{"formula": "ThCr2Si2-type Ir₂LaSi₂", "xc": "r2SCAN", "shear modulus [GPa]": 108, "Young's modulus [GPa]": 264}
{"formula": "Mg₂B₂O₅", "sg": "P1̄, #2", "measured": "Mg2B2O5 (phase not stated): Young's modulus 264.6 GPa (single crystal, whiskers, presumably along whisker axis)", "xc": "r2SCAN", "shear modulus [GPa]": 66, "Young's modulus [GPa]": 170}
{"formula": "Bi₂Ir", "sg": "P3̄1m, #162", "xc": "r2SCAN", "shear modulus [GPa]": 26, "Young's modulus [GPa]": 72}
{"formula": "BaSn5", "sg": "P6/mmm", "xc": "r2SCAN", "shear modulus [GPa]": 14, "Young's modulus [GPa]": 38}
{"formula": "PtIrLaSi₂", "sg": "P4/nmm, #129", "xc": "r2SCAN", "shear modulus [GPa]": 87, "Young's modulus [GPa]": 221}
{"formula": "SnBaTl₂Te₄", "sg": "I4̄2m, #121", "xc": "r²SCAN+rVV10", "shear modulus [GPa]": 8, "Young's modulus [GPa]": 22}
{"formula": "AgAu2I3", "sg": "P-421m", "xc": "r²SCAN+rVV10", "shear modulus [GPa]": 7, "Young's modulus [GPa]": 19}
{"formula": "ScPdGe", "sg": "P-62m", "xc": "r2SCAN", "shear modulus [GPa]": 60, "Young's modulus [GPa]": 156}
{"formula": "DyH2", "sg": "Fm-3m", "xc": "PBE", "shear modulus [GPa]": 53, "Young's modulus [GPa]": 131}
{"formula": "Zn₄Pt₄La₃", "sg": "Immm, #71", "xc": "PBE", "shear modulus [GPa]": 24.3, "Young's modulus [GPa]": 67}
{"formula": "SnTi₂CdO₆", "sg": "R3̄, #148", "xc": "r2SCAN", "shear modulus [GPa]": 26, "Young's modulus [GPa]": 64}
{"formula": "IrF₃", "sg": "R3̄c, #167", "case": "spin-unpolarized", "xc": "r2SCAN", "shear modulus [GPa]": 30, "Young's modulus [GPa]": 78}
{"formula": "IrTaSi", "sg": "F4̄3m, #216", "xc": "r²SCAN+rVV10", "shear modulus [GPa]": 96, "Young's modulus [GPa]": 252}
{"formula": "Ca₂KCsF₆", "sg": "Fm3̄m, #225", "case": "spin-unpolarized", "xc": "r2SCAN", "shear modulus [GPa]": 30, "Young's modulus [GPa]": 76}
{"formula": "PdGd", "sg": "Pm3̄m, #221", "xc": "r2SCAN", "shear modulus [GPa]": 29, "Young's modulus [GPa]": 78}
{"formula": "Ni₃Mg₅Li₂O₁₀", "sg": "P1, #1", "xc": "r2SCAN", "shear modulus [GPa]": 112, "Young's modulus [GPa]": 273}
{"formula": "Ti₂Sr₂BaO₇", "sg": "I4/mmm, #139", "xc": "r2SCAN", "shear modulus [GPa]": 90, "Young's modulus [GPa]": 226}
{"formula": "Ga2Si4O11", "sg": "P-1", "xc": "r²SCAN+rVV10", "shear modulus [GPa]": 35, "Young's modulus [GPa]": 90}
{"formula": "KPaB₂O₆", "sg": "R3̄, #148", "xc": "r²SCAN+rVV10", "shear modulus [GPa]": 25, "Young's modulus [GPa]": 64}
{"formula": "BiBaK", "sg": "P6₃/mmc, #194", "xc": "r²SCAN+rVV10", "shear modulus [GPa]": 14, "Young's modulus [GPa]": 35}
{"formula": "NpThCN", "sg": "P4/nmm, #129", "xc": "r2SCAN", "shear modulus [GPa]": 70.5, "Young's modulus [GPa]": 185}
{"formula": "Ta₃GaRb₂O₁₀", "sg": "Cm, #8", "xc": "r2SCAN", "shear modulus [GPa]": 40, "Young's modulus [GPa]": 102}
{"formula": "WCrO₃F₃", "sg": "P1, #1", "xc": "r²SCAN+U", "shear modulus [GPa]": 51.7, "Young's modulus [GPa]": 101}
{"formula": "Be₂Th₂C", "sg": "R3̄m, #166", "xc": "r2SCAN", "shear modulus [GPa]": 30.7, "Young's modulus [GPa]": 83}
{"formula": "MgEu₂H₆", "sg": "P3̄m1, #164", "xc": "r2SCAN", "shear modulus [GPa]": 43, "Young's modulus [GPa]": 101}
{"formula": "PbAu₆Rb₂", "sg": "P3̄m1, #164", "xc": "r2SCAN", "shear modulus [GPa]": 13, "Young's modulus [GPa]": 36}
{"formula": "TiCrB3", "sg": "Cmcm", "xc": "PBE", "shear modulus [GPa]": 230.3, "Young's modulus [GPa]": 538}
{"formula": "SnHg₃ZrTe", "sg": "P4/nmm, #129", "xc": "r2SCAN", "shear modulus [GPa]": 11, "Young's modulus [GPa]": 29}
{"formula": "GdLi₂KN₂", "sg": "P3̄m1, #164", "xc": "r2SCAN", "shear modulus [GPa]": 41.6, "Young's modulus [GPa]": 101}
{"formula": "Ir₃ScB", "sg": "Pm3̄m, #221", "xc": "r2SCAN", "shear modulus [GPa]": 131, "Young's modulus [GPa]": 337}
{"formula": "CsCl-type LaIn", "sg": "Pm-3m", "xc": "r2SCAN", "shear modulus [GPa]": 22, "Young's modulus [GPa]": 58}
{"formula": "Bi₄TlHf₃Cs", "sg": "P6/mmm, #191", "case": "spin-unpolarized", "xc": "r2SCAN", "shear modulus [GPa]": 3, "Young's modulus [GPa]": 10}